DFT results

formula; system; method; work function φ [eV]
CaSi; (100) film, about 11 Å thick; DFT (PBEsol); 3.54